PbHfSr$_{2}$O$_{6}$ [Fm$\bar{3}$m], pressurized to 4.5 GPa by DFT-PBEsol => calculated band gap 2.9 eV